r²SCAN+rVV10 gives La₆IrPt₂Br₃ (No. 12) a formation energy from the elements of -1.45 eV/atom.